Q: What does r2SCAN+rVV10//rev-vdW-DF2 give for the reaction Ru(EtCp)(dmpd)(g) + 19 O2(g) → Ru(s) + 14 CO2(g) + 10 H2O(g) (dmpd: 2,4-dimethylpentadienyl) (remark: this method missed its lab check, putting depositions too far uphill)?
A: The electronic reaction energy is -77.64 eV, the reaction free energy with each gas at 1 bar (200 °C) is -79.61 eV, the reaction free energy with each gas at 1 bar (300 °C) is -80.11 eV and the reaction free energy with each gas at 1 bar (400 °C) is -80.63 eV.

Task: estimate the PBE0-D3(BJ)//ωB97X-D3(BJ) result for the gas-phase dissociation GaH2Et → GaHEt + H (remark: not checked against measurements).
Answer: bond dissociation energy at 0 K 3.26 eV

Q: What does LDA on PBEsol geometries give for randomly placed Al atoms on Hf sites in Al3Hf in I4/mmm (D022 structure, 6.2 per 100 lattice sites, or 25% of the Hf sites)?
A: The density of states at the Fermi level is 0.36 states/(eV atom).

Q: What does HSE06-D3(BJ)//r2SCAN+rVV10 give for the etch step Cl2(g) → Cl (held as an anion, near the surface but with no covalent bond to it) + Cl (on the site's own Si and its neighbour Si), with the surface's Si-Si parted (the first reaction of Cl2 near the Si-Si back bond of (*Si)2(*SiCl)SiCl) on Si(100)-(2×1), with one Cl on each dimer atom (1.18 nm² cell) (remark: not checked against measurements)?
A: The adsorption energy before reaction (negative if bound) is -0.19 eV and the reaction energy (from the separated reactants to the product) is -0.04 eV.

Task: estimate the transition-state theory on optB88-vdW//r2SCAN+rVV10 result for the reaction [C2F3O2]* + Ru(tmm)(CO)3 → [C2F3O2]Ru(tmm)(CO)2* + CO (Ru(tmm)(CO)3 = tricarbonyl(trimethylenemethane)ruthenium) at a full inhibitor layer of CF3COOH (bound by CF3COOH + OH* → C2O2F3* + H2O; 3.4 per nm²) on amorphous SiO2 surface with an OH density of 4.1 nm⁻² (at a gas pressure of 10 Pa, in a 1.45 nm² simulation cell) (remark: not checked against measurements; an unconfirmed saddle; one patch of a glass that a learned potential made; the slab has a lower form; with estimated vibrations).
Answer: Arrhenius activation energy of the reaction from the adsorbed state (250 °C) 1.77 eV, log10 of the rate constant of the reaction from the adsorbed state in s⁻¹ (250 °C) -5.1, log10 of the reverse rate constant in s⁻¹ (250 °C) 7.4 and log10 of the reaction probability per collision (250 °C) -16.3

Q: What does r2SCAN with semicore states give for a Zn atom (bonded to 4 O at 1.86 to 2.12 Å) in low-density a-InGaZnO4 (ρ = 5.24 g/cm³) (non-defective cell, melt-quench realization 3) (remark: such values missed their lab check; a learned potential made the glass)?
A: The quadrupole coupling C_Q of ⁶⁷Zn is 25.9 MHz.

Q: What does rev-vdW-DF2 give for an adlayer of atomic Cl on Ni-terminated δ-Ni2Si(100) (axes b < a < c) (1.05 nm² cell) (remark: the surface itself rearranges; a forced packing, past saturation)?
A: The work function (13.4 per nm²) is 6.58 eV and the mean Bader charge per adsorbate (13.4 per nm²) is -0.48 e.

Task: estimate the r2SCAN+rVV10 result for dimethylbis(methylcyclopentadienyl)hafnium adsorbed on a full inhibitor layer of acetic acid (bound by AcOH + OH* → C2H3O2* + H2O; 6.7 per nm²) on amorphous HfO2 surface with an OH density of 6.7 nm⁻² (1.19 nm² supercell) (remark: not checked against measurements; one patch of a glass that a learned potential made).
Answer: molecular adsorption energy (negative if bound) -0.84 eV